Computed values

1. a single Si adatom on Al(100): transition-state theory on r2SCAN+rVV10 (remark: this method missed its lab check on barriers) jump rate per path along the easiest diffusion direction at 25 °C 6.5e-05 s⁻¹, jump rate per path along the easiest diffusion direction at 100 °C 0.16 s⁻¹, jump rate per path along the easiest diffusion direction at 250 °C 1200 s⁻¹, jump rate per path along the easiest diffusion direction at 400 °C 170000 s⁻¹
2. amorphous indium gallium oxide with an atomic In:Ga ratio of 1:2, O atom (bonded to 3 In and 1 Ga at 2.10 to 2.28 Å), defect-free, melt-quenched sample 4: r2SCAN with semicore states (remark: such values missed their lab check; a learned potential made the glass) ¹⁷O QCC (C_Q) 3.65 MHz
3. bare (001) surface of monoclinic HfO2, Si atom (bonded to 3 H and N; one of 2 alike) of intact adsorbed trisilylamine, adsorption density 0.95 nm⁻²: PBEsol ΔSCF on r2SCAN+rVV10 geometries (remark: not checked against measurements; the surface is metastable, as it has a lower form; at best metastable, as a reacted form is lower; a bond of the surface opens) ΔBE(Si 2p3/2) vs. Si bonded to 3 H and N in SiH3(NSi2H6)(g) -0.57 eV
4. elementary step SiHN(CH3)2* → SiN(CH3)2* + H* at the Si/Ti-terminated (0001) surface of Ti5Si3: r2SCAN+rVV10//rev-vdW-DF2 (remark: not checked against measurements; run without spin, with rev-vdW-DF2's change with spin added; the program warned about an electronic state) ΔEr (each adsorbed species calculated separately) -0.64 eV